InGaZnO4 in the amorphous state, Ga atom (bonded to 4 O; 2.68 Å from the defect) at interstitial H (charge -1; as a hydroxyl; nearest metals Ga at 2.4 Å, Ga at 2.5 Å, Ga at 2.7 Å, In at 2.8 Å and Ga at 2.9 Å)
functional: r2SCAN
remark: such values missed their lab check; a learned potential made the glass; it may ionize in a larger cell; metals trap two of the electrons, and in HSE06 such forms are almost never as stable as charge +1
quadrupole interaction constant C_Q of the ⁷¹Ga nucleus: 20.7 MHz
EFG asymmetry parameter η: 0.79